Calculated properties

Formula; Symmetry; Case; Method; Remark; Local p-channel spin population (PAW-sphere projection) [electrons]
monoclinic zirconium dioxide; -; Ca substitutional on Zr neighboring a Ta substitutional on Zr (CaZr–TaZr), charge -2, spin 1/2, about C1 symmetry, nucleus: O with 1 Ta at 2.03 Å and 2 Zr at 2.08 to 2.14 Å, 2.03 Å from the atom with the most spin; HSE06; -; 0.001
monoclinic hafnia; -; C substitutional on O neighboring a Zr substitutional on Hf (CO–ZrHf), charge -1, spin 1/2, on the O site with 4 Hf at a mean 2.20 Å, about C1 symmetry, nucleus: O with 3 Hf at 2.12 to 2.28 Å and 1 Zr at 2.29 Å, 2.69 Å from the atom with the most spin; HSE06; this charge is never the stable one; 0.023
bixbyite indium(III) oxide; -; P substitutional on O (PO), charge +2, spin 1/2, about C1 symmetry, nucleus: O with 4 In at 2.13 to 2.25 Å, 2.95 Å from the atom with the most spin; HSE06; this charge is never the stable one; 0.039
hafnon (hafnium orthosilicate); -; P substitutional on Si neighboring a Ti substitutional on Hf (PSi–TiHf), charge -2, spin 1/2, about C1 symmetry, nucleus: O with 1 P at 1.56 Å and 1 Hf at 2.07 Å, 2.75 Å from the atom with the most spin; HSE06; -; 0.008
hexagonal La2O3; P-3m1; Zr on La's site next to a vacancy of O, charge -2, spin 3/2, on the O site with 4 La at a mean 2.39 Å, about C3v symmetry, nucleus: O with 1 Zr at 2.06 Å and 3 La at 2.41 to 2.61 Å, 2.61 Å from the atom with the most spin, mean of 3 alike; HSE06; -; 0.027
wurtzite aluminum nitride; -; Ge substitutional on Al neighboring a N vacancy (GeAl–VN), charge +1, spin 1/2, about Cs symmetry, nucleus: N with 3 Al at 1.90 to 1.92 Å and 1 Ge at 1.93 Å, 1.93 Å from the atom with the most spin, mean of 2 alike; HSE06; -; 0.032
α-quartz silicon dioxide; P3_221; B substitutional on Si neighboring a S substitutional on O (BSi–SO), charge +2, spin 1/2, about C1 symmetry, nucleus: O with 2 Si at 1.62 Å, 2.83 Å from the atom with the most spin; HSE06; -; 0.021
HZO (HfZrO4); Pc; W substitutional on Hf neighboring an O self-interstitial (W_Hf–O_i), polar orthorhombic phase, Hf and Zr in alternate (001) planes, charge -2, spin 1, about C1 symmetry, nucleus: O with 1 W at 2.01 Å, 1 Zr at 2.11 Å and 1 Hf at 2.15 Å, 2.01 Å from the atom with the most spin; HSE06; -; 0.015
α-Al2O3; R-3c; C on O's site next to Zn on Al's site, charge +2, spin 1/2, about C1 symmetry, nucleus: O with 4 Al at 1.84 to 1.97 Å, 2.62 Å from the atom with the most spin; HSE06; -; 0.021